Computed values

According to r2SCAN+rVV10 on rescaled rev-vdW-DF2 geometries, O_Ru in Ru(0001) (site depth 2.1 Å) (O relaxes off the site) (remark: the same calculation in rev-vdW-DF2 missed its lab check on pure metals) has a substitutional formation energy E_f (μ_O from gaseous H2O minus H2, μ_Ru from bulk solid Ru) of 3.71 eV and an energy change on moving the impurity to this site from an equivalent site 4.2 Å below the surface of -0.14 eV.
At the RPBE on rescaled rev-vdW-DF2 geometries level, Al_Pd in Pd(111) (site depth 2.3 Å) (remark: the same calculation in rev-vdW-DF2 missed its lab check on pure metals) shows an Al_Pd defect formation energy with chemical potentials from solid Al and solid Pd of -2.91 eV and an energy change on moving the impurity to this site from an equivalent site 4.5 Å below the surface of -0.14 eV.
At the BEEF-vdW on rescaled rev-vdW-DF2 geometries level, O in place of one Si atom 1.4 Å below the Si-terminated NiSi2(111) surface (O relaxes off the site) (remark: the same calculation in rev-vdW-DF2 missed its lab check on pure metals; metastable, as the impurity lies lower away from the site) shows a substitutional formation energy E_f (μ_O from gaseous H2O minus H2, μ_Si from bulk solid Si) of 1.66 eV and an energy change on moving the impurity to this site from an equivalent site 4.6 Å below the surface of 0.05 eV.
At the r2SCAN+rVV10 on rescaled rev-vdW-DF2 geometries level, I_Mo in Mo3Si(110) (Si-terminated, site depth 4.1 Å) (remark: the same calculation in rev-vdW-DF2 missed its lab check on pure metals) shows an I-for-Mo substitutional energy with μ(I) = E(HI, gas) − ½E(H2, gas) and μ(Mo) = E(solid Mo) per atom of 5.61 eV.
According to RPBE on rescaled rev-vdW-DF2 geometries, carbon replacing one ruthenium atom in the topmost atomic plane of the aluminum/ruthenium-terminated (110) surface of RuAl (C relaxes off the site) (remark: the same calculation in rev-vdW-DF2 missed its lab check on pure metals) has a reaction energy for C substitution on the Ru site, consuming CH4(g) and producing 2 H2(g) and Ru(s) of 2.76 eV and an energy change on moving the impurity to this site from an equivalent site 4.2 Å below the surface of -1.47 eV.
At the rev-vdW-DF2 level, Mg-substituted Ti(0001) (one host atom replaced in the top layer) (remark: this method missed its lab check on pure metals; magnetic, but relaxed without spin; run without spin, though it may be magnetic) shows a Mg_Ti defect formation energy with chemical potentials from solid Mg and solid Ti of -0.45 eV.
According to rev-vdW-DF2, Ru in place of one Si atom in the top plane of the Co/Si-terminated CoSi2(110) surface (remark: this method missed its lab check on pure metals; metastable, as a structure with a displaced host atom lies lower) has a Ru_Si defect formation energy with chemical potentials from solid Ru and solid Si of 1.34 eV and an energy change on moving the impurity to this site from an equivalent site 3.8 Å below the surface of 0.50 eV.
At the rev-vdW-DF2 level, Ag-substituted Ta(110) (one host atom replaced in the top layer) (remark: this method missed its lab check on pure metals) shows an Ag_Ta defect formation energy with chemical potentials from solid Ag and solid Ta of -0.05 eV and an energy change on moving the impurity to this site from an equivalent site 4.6 Å below the surface of -0.70 eV.
According to BEEF-vdW on rescaled rev-vdW-DF2 geometries, F in place of one Ti atom 4.2 Å below the TiN(100) surface (F relaxes off the site) (remark: the same calculation in rev-vdW-DF2 missed its lab check on pure metals; run without spin, though it may be magnetic) has a F-for-Ti substitutional energy with μ(F) = E(HF, gas) − ½E(H2, gas) and μ(Ti) = E(solid Ti) per atom of 5.98 eV.
At the r2SCAN+rVV10 on rescaled rev-vdW-DF2 geometries level, substitutional Mo at the Ir site 0.3 Å below the Al/Ir-terminated IrAl(110) surface (remark: the same calculation in rev-vdW-DF2 missed its lab check on pure metals; run without spin, though it may be magnetic) shows a Mo_Ir defect formation energy with chemical potentials from solid Mo and solid Ir of 2.11 eV and an energy change on moving the impurity to this site from an equivalent site 4.4 Å below the surface of -0.28 eV.
At the BEEF-vdW on rescaled rev-vdW-DF2 geometries level, a single Mo-for-Co substitution 0.1 Å under the mixed Co–Si termination of CoSi(100) (remark: the same calculation in rev-vdW-DF2 missed its lab check on pure metals; the clean slab may be magnetic) shows an E_sub (Mo from Mo(s), Co to FM Co(s)) of 1.16 eV.
According to RPBE on rescaled rev-vdW-DF2 geometries, substitutional F at the Si site 4.9 Å below the Ni/Si-terminated NiSi(111) surface (axes b < a < c) (remark: the same calculation in rev-vdW-DF2 missed its lab check on pure metals) has a F-for-Si substitutional energy with μ(F) = E(HF, gas) − ½E(H2, gas) and μ(Si) = E(solid Si) per atom of 2.93 eV.